Simulation summary

[DFT (r2SCAN)] Ba7H12Br2 (P-6): mean Bader basin volume V_Bader of Ba = 27.4 Å3, mean Bader basin volume V_Bader of H = 13.6 Å3, mean Bader basin volume V_Bader of Br = 36.5 Å3
[r2SCAN shifted to the HSE06 gap] MnCuTl2S4 (Fddd): long-wavelength limit of the optical refractive index n∞ = 3.06, ε∞ = 9.39, 589 nm refractive index = 2.79, double refraction at long wavelengths = 0.472, optical birefringence at 589 nm = 0.558, absorption threshold for vertical transitions at α = 1 μm⁻¹ = 1.13 eV
[DFT (r2SCAN)] BaHfGeO5 (C2/c): formation energy from the elements = -2.98 eV atom⁻¹
[r2SCAN+rVV10] ordered Cs0.5Rb0.5I (P4/mmm): energy above hull (E_hull) = 3 meV per atom, atomization energy per atom = 2.88 eV atom⁻¹, calculated density = 4.44 g/cm³, formation energy per atom including spin-orbit coupling = -1.740 eV atom⁻¹
[DFT (r2SCAN)] Au2AlSn (P21/m): unscreened plasma frequency = 6.28 eV, vF,rms = 9.77 ×10⁵ m/s, ρ·λ = 13.2 ×10⁻¹⁶ Ω m², ωp,min = 5.51 eV, largest intraband plasma frequency = 6.86 eV, ρλ product along the best axis = 11.7 ×10⁻¹⁶ Ω m²
[r2SCAN shifted to the HSE06 gap] Pu2ScCaO8 (Pmmn): long-wavelength limit of the optical refractive index n∞ = 2.21, ε∞ = 4.89, 589 nm refractive index = 2.36, double refraction at long wavelengths = 0.391, optical birefringence at 589 nm = 0.579, absorption threshold for vertical transitions at α = 1 μm⁻¹ = 2.69 eV
[r2SCAN + spin-orbit coupling] In6Sr2RaO12 (P-6): spin-orbit-induced spin splitting in the valence band = 5 meV, magnitude of the conduction-band spin splitting = 0.00 meV
[DFT (r2SCAN)] Sn4CuPt3Ca2 (P-4m2): calculated density = 9.06 g/cm³
[r2SCAN+U] Re3NiLa5O16 (P-1): mean Bader basin volume V_Bader of La = 17.6 Å3, mean Bader basin volume V_Bader of Ni = 8.8 Å3, mean Bader basin volume V_Bader of Re = 9.8 Å3, mean Bader basin volume V_Bader of O = 12.2 Å3
[DFT (r2SCAN)] La2Pt3Al4Ge (P-4m2): 3p-projected electron count per Al site in the occupied bands = 2.1, centroid of the occupied Al 3p PDOS (EF = 0) = -3.25 eV, 4s-projected electron count per Ge site in the occupied bands = 1.3, centroid of the occupied Ge 4s PDOS (EF = 0) = -8.78 eV, 4p-projected electron count per Ge site in the occupied bands = 2.8, centroid of the occupied Ge 4p PDOS (EF = 0) = -3.63 eV
[r2SCAN+rVV10] SnLa4Te3 (I4/mmm): unscreened plasma frequency = 3.48 eV, vF,rms = 5.91 ×10⁵ m/s, ρ·λ = 24.7 ×10⁻¹⁶ Ω m², ωp,min = 3.27 eV, largest intraband plasma frequency = 3.58 eV, ρλ product along the best axis = 23.6 ×10⁻¹⁶ Ω m²
[r2SCAN+rVV10] SnCs3Ge2Cl9 (P-3m1): NN Ge–Cl separation = 2.61 angstrom, NN Sn–Cl separation = 2.75 angstrom, NN Cs–Cl separation = 3.73 angstrom
[DFT (r2SCAN)] Pu2PdCsS4 (Cmcm): Pd spin moment magnitude (with SOC) = 0.26 μ_B, Pu spin moment magnitude (with SOC) = 4.43 μ_B, S spin moment magnitude (with SOC) = 0.10 μ_B, net spin magnetisation including spin-orbit coupling = 8.89 μB per formula unit
[DFT (r2SCAN)] ZnPt2Ca2 (Immm): elastic stiffness C44 = 26.0 GPa, elastic stiffness C55 = 30.7 GPa, elastic stiffness C66 = 47.0 GPa
[DFT (r2SCAN)] IrAsSe (Pca21): 5d-projected electron count per Ir site in the occupied bands = 7.9, centre of gravity of the occupied Ir 5d states with respect to the top of the valence band = -2.42 eV, 4s-projected electron count per As site in the occupied bands = 1.7, centre of gravity of the occupied As 4s states with respect to the top of the valence band = -10.76 eV, 4p-projected electron count per As site in the occupied bands = 3.3, centre of gravity of the occupied As 4p states with respect to the top of the valence band = -3.50 eV
[DFT (r2SCAN)] Al7Ag5 (Amm2): mean Bader basin volume V_Bader of Ag = 20.4 Å3, mean Bader basin volume V_Bader of Al = 13.6 Å3